Computed values

## FrFeSe$_2$O$_8$ (space group R$\bar{3}$)
r²SCAN+U results
valence-band separation E$_{v1}$ − E$_{v2}$ within the VBM spin channel: 0.00 eV

## VHg$_2$KBr$_8$ (space group P$\bar{1}$)
r²SCAN+rVV10 results
valence-band separation E$_{v1}$ − E$_{v2}$ within the VBM spin channel: 0.13 eV

## Cu$_3$PO$_4$F$_3$ (space group R3)
r2SCAN meta-GGA results
valence-band separation E$_{v1}$ − E$_{v2}$ within the VBM spin channel: 0.00 eV

## C$_{32}$H$_{28}$N$_6$NiO$_4$ (space group P$\bar{1}$)
r²SCAN+rVV10 results
valence-band separation E$_{v1}$ − E$_{v2}$ within the VBM spin channel: 0.51 eV
absolute VBM↑–VBM↓ separation: 0.52 eV

## Ni$_3$GeS$_4$ (space group C2)
r2SCAN meta-GGA results
valence-band separation E$_{v1}$ − E$_{v2}$ within the VBM spin channel: 0.05 eV

## tavorite-type FeSO$_4$F (space group C2/c)
r²SCAN+U results
valence-band separation E$_{v1}$ − E$_{v2}$ within the VBM spin channel: 0.00 eV

## MgVC$_2$O$_6$ (space group R$\bar{3}$)
r²SCAN+U results
valence-band separation E$_{v1}$ − E$_{v2}$ within the VBM spin channel: 0.04 eV

## FeBr$_2$ (space group Ibam)
r²SCAN+U+rVV10 results
valence-band separation E$_{v1}$ − E$_{v2}$ within the VBM spin channel: 0.30 eV